Computed values

Formula  Case  Theory  Remark  In-Sb Wiberg bond order (bond to the leaving group)  Intrinsic atomic orbital charge on the central In [e]  Intrinsic atomic orbital charge on the leaving Sb [e]
second transition state in the aqueous oxidation of the In-Sb bond of In(OH)2(H2O)-SbH2 (a cluster model of InSb) by H2O2  3 further explicit waters, etchant at 1 mol/L, multistep oxidation; at this point: Sb-O forms, In-Sb breaks, O-O breaks and H transfer  ωB97M-V/SMD//B3LYP-D4  probably too high, as this functional overestimates saddles with a long O-O bond  0.61  1.35  0.21
first saddle point along the In–Sb bond-breaking path for InCl2(H2O)-SbH2 (InSb cluster model) + H2O in the aqueous phase  3 further explicit waters, in pure water, hydrolysis; at this point: H transfer  ωB97M-V/SMD//B3LYP-D4  -  0.81  1.08  0.46
third activated complex of the reaction in which HBr splits the indium–antimony bond of InCl2(H2O)-SbH2 (a cluster mimicking InSb) in aqueous solution  3 further explicit waters, etchant at 1 mol/L, its parts already together, a path on which the metal first binds the new group; at this point: In-Sb breaks  ωB97M-V/SMD//B3LYP-D4  -  0.17  1.11  0.40